hexagonal NaAcSbH [P-6m2], +1% uniaxial strain along [0001]
functional: SevenNet-l3i5+D3(BJ) (machine-learned potential)
lowest optical phonon at the zone centre (negative if imaginary): 21.54 cm⁻¹

In3GaAsSb3 [R3m], on the lattice of In3GaPSb3
functional: PET-MAD-S 1.6 (machine-learned potential)
lowest optical phonon at the zone centre (negative if imaginary): 30.09 cm⁻¹

rhombohedral In₅N₂As₃ [R3m], at 3 GPa
functional: r2SCAN
lowest optical phonon at the zone centre (negative if imaginary): 27.71 cm⁻¹

NaIBr6 [R-3]
functional: PBEsol+SOC
lowest optical phonon at the zone centre (negative if imaginary): 34.83 cm⁻¹

orthorhombic Ga₃AsP₂ [Cmc2₁]
functional: r2SCAN
lowest optical phonon at the zone centre (negative if imaginary): 65.59 cm⁻¹
mean lattice thermal conductivity at 300 K: 41.12 W/(m K)
mean lattice thermal conductivity at 300 K with a single isotope of each element: 42.42 W/(m K)

Pt4Pd6LiCu [I4/mmm]
functional: MACE-MPA-0 (machine-learned potential)
lowest optical phonon at the zone centre (negative if imaginary): 57.68 cm⁻¹

tetragonal TaMo₈ [I4/mmm], at 1.5 GPa
functional: r2SCAN
lowest optical phonon at the zone centre (negative if imaginary): 127.9 cm⁻¹

trigonal KLuSe₂ [P-3m1]
functional: r2SCAN
lowest optical phonon at the zone centre (negative if imaginary): 80.99 cm⁻¹
mean electronic relative permittivity: 4.967
long-wavelength refractive index (mean over directions): 2.229
birefringence (extraordinary less ordinary index): -0.288

cubic GaSb [Pa-3]
functional: PBEsol
remark: metallic, and in good metals electrons carry most of the heat; the lattice part leaves out scattering by electrons, so may be too high
lowest optical phonon at the zone centre (negative if imaginary): 46.36 cm⁻¹
mean lattice thermal conductivity at 300 K: 5.329 W/(m K)
mean lattice thermal conductivity at 300 K with a single isotope of each element: 5.362 W/(m K)
experiment: GaSb (cubic, F-43m): thermal conductivity = 0.35 W/(cm K) (298 K)

tetragonal ZrIn₃ [I4/mmm], -1.2% biaxial strain in the (001) plane
functional: PBEsol
lowest optical phonon at the zone centre (negative if imaginary): 78.13 cm⁻¹

orthorhombic Sr₂IrRuFe₂Si₄ [C222]
functional: MACE-MPA-0 (machine-learned potential)
lowest optical phonon at the zone centre (negative if imaginary): 99.23 cm⁻¹

trigonal LiPd₂Au₉ [P-3m1]
functional: PBEsol
lowest optical phonon at the zone centre (negative if imaginary): 51.46 cm⁻¹